Computed values

- bare Ru(0001) as against amorphous HfO<sub>2</sub> with 6.7 × 10¹⁴ OH/cm², initial uptake of (cyclopentadienyl)tris(dimethylamido)hafnium after the inhibitor butylphosphonic acid (100 Pa; a full layer wherever it stays), 10 Pa precursor partial pressure: transition-state theory on optB88-vdW//r2SCAN+rVV10 (no better than guessing on published processes) (remark: r2SCAN+rVV10 missed its lab check on sticking probabilities; first steps on ideal surfaces, not a film's selectivity; one patch of a glass that a learned potential made; this approach missed its lab check on selectivity; uptake on HfO2 is rough; uptake on Ru(0001) may be too low) orders of magnitude by which uptake on Ru(0001) is faster than on HfO<sub>2</sub> at 150 °C -72.3, orders of magnitude by which uptake on Ru(0001) is faster than on HfO<sub>2</sub> at 250 °C -58.5